First-principles data

DFT (r2SCAN) run on TiTaAuC (space group R3m) finished: atomic volume = 14.3 Å3/atom